DFT results

trigonal Co1 Pd2 Pt1 Si5 [P3m1], -1.5% uniaxial strain parallel to [0001]
functional: AM05
average DOS within approximately ±0.2 eV of the Fermi level: 0.393 states/eV per atom

Na2TlInBr4 [Imma]
functional: r2SCAN
remark: doubtful: it includes the strain energy of another functional's geometry
relative energy taking the P2/m atomic ordering with 46% unlike-species pairs as zero: 3.221 meV per atom